Simulation summary

| crystal | symmetry | functional | volume per atom [Å³/atom] |
|---|---|---|---|
| tetragonal Al1 In1 Ni2 Pt2 Ti2 | P4̄m2 | HSE06 hybrid DFT | 14.6 |
| ScPtCo4 | F-43m | r2SCAN meta-GGA | 12.9 |
| Hf2InN | R-3m | HSE03 | 16.8 |
| tetragonal Bi1 Br1 Cd4 S1 Te1 | I4̄m2 | DFT (PBEsol) | 25.4 |